Simulation summary

When a (100) slab of cubic magnesium hexafluorozirconate (MgZrF₆) (Fm3̄m) (outermost layer half a layer of F, subsurface MgZrF₄, from the bulk band edges) is calculated with DFT-HSE06, the ionization potential is 11.87 eV.
We ran r²SCAN+U on the random-alloy phase of YCr₀.₂₅P₀.₇₅O₄ (I4₁/amd) and found that its V/N is 12.3 Å3/atom.
We ran DFT-r2SCAN on a (001) slab of tetragonal ordered Mg₀.₅Cd₀.₅S (P4̄m2) (outermost layer half a layer of Cd, subsurface S and Mg, from the bulk band edges) and found that its ionization potential is 6.05 eV.
When a (110) slab of pyrochlore Nd₂Pt₂O₇ (outermost layer 2 O, subsurface NdPt and, on the other side, outermost layer NdPtO₃, subsurface 2 O) is calculated with DFT-r2SCAN, the surface energy averaged over both terminations is 1.62 J/m^2 and the tensile surface stress averaged over both faces and all in-plane directions is -1.5 N/m.
When a (001) slab of monoclinic BiSb₃S₆ (P2₁/m) (outermost layer S, subsurface S and Sb, from the bulk band edges) is calculated with DFT-HSE06, the electron affinity is 4.95 eV.
We ran r²SCAN+rVV10 with HSE06 band edges on a lithium-on-indium antisite defect in β-NaFeO2-type LISe and found that its E_ZPL (electron capture, initial charge -1) is 1.22 eV, its lattice reorganization energy λ (e⁻ capture, initial q = -1) is 0.70 eV, its mean phonon energy of the q → q − 1 electron-capture transition with q = -1 is 24 meV, its lower limit of the Huang-Rhys parameter for electron capture at q = -1 is 29.2, its classical barrier for electron capture by multiphonon emission at a center of charge -1 is 0.10 eV and its luminescence band maximum for radiative capture of an electron by the defect with charge -1 is 0.52 eV.
When a thorium-on-strontium antisite defect in orthorhombic SrThBr₆ (Pmma) is calculated with DD-RSH-CAM (remark: further charges may be stable), the (+2/+1) level relative to the valence band maximum is 4.13 eV and the (+2/+1) level's depth below the conduction band minimum is 0.70 eV.
We ran r²SCAN+rVV10 on the random-alloy phase of Mo₀.₅Ta₀.₅Se₂ (P6₃/mmc) and found that its average Mo–Se bond length is 2.55 Å and its average Ta–Se bond length is 2.58 Å.
We ran PBE0 on C on N's site next to Ti on Al's site in wurtzite AlN (P63mc) (remark: C_N–Ti_Al(+4) may not be converged) and found that its (+4/+1) level relative to the valence band maximum is 0.39 eV.
When H vacancy in C4H5N9Zn (P21/c) (site 4e at 0.15 0.63 0.75, in equilibrium with the phases into which the crystal would decompose) is calculated with r²SCAN+rVV10 with HSE06 band edges, the energy of formation for net charge +1 with the electron chemical potential at the VBM is -1.10 eV, the energy of formation for net charge 0 with the electron chemical potential at the VBM is 0.94 eV and the energy of formation for net charge -1 with the electron chemical potential at the VBM is 5.09 eV.
When a (110) slab of monoclinic Ba₂Ni₃O₈ (C2/m) (outermost layer O, subsurface O and Ba) is calculated with r²SCAN+U, the outward displacement of the outermost O atoms relative to the slab centre is -0.66 Å.
When lithium-site zirconium in ferroelectric lithium tantalate is calculated with DD-RSH-CAM (remark: further charges may be stable), the (+3/+1) level relative to the valence band maximum is 5.63 eV and the (+3/+1) level's depth below the conduction band minimum is 1.06 eV.
When NpAl2 (Fd-3m) is calculated with DFT-r2SCAN, the magnetic moment per atom is 0.00 μB per atom. Experiment gives it a saturation moment per atom of 0.533 μB (0 K).
We ran DFT-r2SCAN on the (001) surface of Ba3Sn5 (Cmcm) (ending in half a plane of Sn over BaSn3) and found that its electron work function is 3.66 eV.
When the (0001) surface of LaIr5 (P6/mmm) (ending in LaIr2 over 3 Ir and, on the other side, ending in 3 Ir over LaIr2) is calculated with DFT-r2SCAN, the surface energy averaged over both terminations is 2.49 J/m^2 and the tensile surface stress averaged over both faces and all in-plane directions is 2.7 N/m.
We ran r²SCAN with HSE06 band edges on palladium in an interstitial position in 3C-silicon carbide (under the most favorable growth conditions for the defect) (remark: further charges may be stable) and found that its energy of formation for net charge +4 with the electron chemical potential at the VBM is 8.04 eV, its energy of formation for net charge +3 with the electron chemical potential at the VBM is 7.68 eV, its energy of formation for net charge +2 with the electron chemical potential at the VBM is 7.05 eV, its energy of formation for net charge +1 with the electron chemical potential at the VBM is 7.40 eV and its energy of formation for net charge 0 with the electron chemical potential at the VBM is 8.53 eV.
We ran DFT-r2SCAN on a (110) slab of orthorhombic Sc₂TaRu₃ (Cmmm) (outermost layer half a layer of Ru, subsurface Sc, Ru and Ta) and found that its tensile surface stress τ averaged over in-plane directions is 1.9 N/m.
When the (100) surface of perovskite-type YRh3B (Pm-3m) (ending in YRh over Rh2B and, on the other side, ending in Rh2B over YRh) is calculated with DFT-r2SCAN, the surface energy averaged over both terminations is 2.20 J/m^2 and the tensile surface stress averaged over both faces and all in-plane directions is 1.7 N/m.
We ran DFT-r2SCAN on the (100) surface of Zn4P6N12Se (I-43m) (ending in half a plane of P over 2 Zn) and found that its surface energy γ is 2.11 J/m^2.
When a vacancy on the selenium sublattice in tetragonal SrCuSeF (P4/nmm) (under the most favorable growth conditions for the defect) is calculated with r²SCAN with HSE06 band edges, the energy of formation for net charge +2 with the electron chemical potential at the VBM is 1.53 eV, the energy of formation for net charge 0 with the electron chemical potential at the VBM is 2.35 eV, the energy of formation for net charge -1 with the electron chemical potential at the VBM is 4.74 eV and the energy of formation for net charge -2 with the electron chemical potential at the VBM is 7.25 eV.
We ran r²SCAN+rVV10 with HSE06 band edges on In vacancy in HgIn4P4S (R3m) (site 3a at 0 0 0.6, in the growth that favours it most) and found that its energy of formation for net charge +1 with the electron chemical potential at the VBM is 2.16 eV, its energy of formation for net charge -2 with the electron chemical potential at the VBM is 4.55 eV and its energy of formation for net charge -3 with the electron chemical potential at the VBM is 5.49 eV.
When a native germanium interstitial in gamma-germanium(IV) nitride is calculated with r²SCAN with HSE06 band edges (remark: further charges may be stable), the (+4/+2) level relative to the valence band maximum is 1.56 eV, the (+4/+2) level's depth below the conduction band minimum is 1.88 eV, the (+2/0) level relative to the valence band maximum is 2.67 eV and the (+2/0) level's depth below the conduction band minimum is 0.77 eV.
When hafnium hopping between interstitial positions in ordered In₀.₅Ga₀.₅As (ordered zinc-blende, q = +2) is calculated with DFT-HSE06, the hopping barrier within the (0 0 1) plane is 1.14 eV.
We ran DFT-r2SCAN on the (101) surface of BaMn2As2 (I4/mmm) (ending in As over Mn) and found that its local magnetic moment of the topmost Mn atoms is 4.02 μB.